DFT results

According to LDA, Fe3Co4Ni2Sn3 (P-3m1) has a total magnetic moment per atom of 1.1 μ_B/atom.